{"formula": "Tl2ZnI3Cl", "sg": "P21", "xc": "SCAN", "remark": "doubtful: it includes the strain energy of another functional's geometry", "ΔE_mix vs. P21 Tl2ZnI4 and P21 Tl2ZnCl4 [meV per atom]": 6.001}